Computed values

Compound	Space group	System	Method	Minimum Mn–C interatomic distance in charge state +1 [Å]	off-centre displacement of the Mn atom at charge +1 [Å]	Minimum Mn–C interatomic distance in charge state 0 [Å]	off-centre displacement of the Mn atom at charge 0 [Å]	Minimum Mn–C interatomic distance in charge state -1 [Å]	off-centre displacement of the Mn atom at charge -1 [Å]
C	Fd-3m	Mn on C's site	HSE	1.75	0.04	1.74	0.03	1.74	0.01